- orthorhombic chlorogermane (No. 36), +2% biaxial strain in the (001) plane: HLE17 effective mass of electrons 0.78 m_0
- orthorhombic LiTlO (No. 59): DFT (PBEsol) effective mass of electrons 0.43 m_0
- triclinic C10H14N4O3 (No. 2), at 2 GPa: PBEsol+D3(BJ) effective mass of electrons 1.55 m_0
- Li2SiSO6 (R3): hybrid DFT (HSE06) effective mass of electrons 0.88 m_0
- orthorhombic BaPbTi2O6 (No. 38): DFT (r2SCAN) effective mass of electrons 0.84 m_0
- tetragonal RbGaHf2O6 (No. 123), +4.5% biaxial strain in the (110) plane: DFT (r2SCAN) effective mass of electrons 0.47 m_0
- monoclinic Lu2ScAlO6 (No. 12): DFT (PBEsol) effective mass of electrons 0.55 m_0
- monoclinic CuCaAlSe3 (No. 8): DFT (r2SCAN) effective mass of electrons 0.23 m_0
- orthorhombic indium sulfide (No. 62): r²SCAN+D3(BJ) effective mass of electrons 0.22 m_0
- Cd2Hg3ZnS6 (Cm): EV93 effective mass of electrons 0.12 m_0
- rhombohedral ZnAl4As4S (No. 160), -2.4% biaxial strain in the (0001) plane: TASK effective mass of electrons 0.33 m_0
- trigonal Rb3K3Cd6AsP5 (No. 157): DFT (r2SCAN) effective mass of electrons 0.07 m_0
- triclinic C4H4TlI3N2 (No. 2): HSE06+D3(BJ) (remark: doubtful) effective mass of electrons 1.88 m_0
- monoclinic Pb2Cd2SSe3 (No. 8), at 1.5 GPa: DFT (PBEsol) (remark: doubtful) effective mass of electrons 0.20 m_0
- tetragonal Ba4SnBr10 (No. 87): GLLB-SC effective mass of electrons 1.64 m_0
- MgCd2Zn2O5 (P1), -2% biaxial strain in the (001) plane: DFT (r2SCAN) effective mass of electrons 0.18 m_0
- triclinic C4H12F4O2Se2Sn2 (No. 2), at 1.5 GPa: rVV10 effective mass of electrons 1.35 m_0
- monoclinic Al2Sn2O7 (No. 15): mBEEF effective mass of electrons 0.38 m_0
- orthorhombic C2H4S2 (No. 33): rVV10 effective mass of electrons 2.25 m_0
- hexagonal Bi2Ge3O9 (No. 176), -2.4% biaxial strain in the (11-20) plane: r²SCAN+D3(BJ) effective mass of electrons 1.05 m_0
- W4SeTe7 (Pm), +0.8% uniaxial strain along [100]: DFT (LDA) effective mass of electrons 0.62 m_0
- Ag2Al2S3Te (C2), +1.6% uniaxial strain along [001], other dimensions held: hybrid DFT (HSE06) effective mass of electrons 0.22 m_0
- orthorhombic SrSn2Te3 (No. 71): EV93 effective mass of electrons 0.13 m_0
- triclinic C10H16N2O2 (No. 2), at 1 GPa: r²SCAN+D3(BJ) (remark: doubtful) effective mass of electrons 2.03 m_0
- LiLa2CuO2S2 (P-4m2): DFT (r2SCAN) (remark: doubtful) effective mass of electrons 0.65 m_0
- thiourea (CH4N2S) (No. 62), at 6 GPa: SG4 effective mass of electrons 1.18 m_0
- ZrP2O6H2 (P-3m1), -0.8% biaxial strain in the (0001) plane: r²SCAN+D3(BJ) effective mass of electrons 1.13 m_0
- monoclinic Ba2Y2O5 (No. 14): DFT (r2SCAN) effective mass of electrons 0.51 m_0
- Ge2Bi2S5 (P-3m1): optPBE-vdW effective mass of electrons 0.23 m_0
- CsHgNO3Cl2 (P63/mmc), +0.5% biaxial strain in the (10-10) plane: DFT (PBEsol) effective mass of electrons 1.01 m_0
- tetragonal ordered MgSe0.5S0.5 (No. 115): DFT (r2SCAN) effective mass of electrons 0.27 m_0
- monoclinic La2YIn3S6 (No. 12), +0.75% biaxial strain in the (010) plane: hybrid DFT (HSE06) (remark: doubtful) effective mass of electrons 0.83 m_0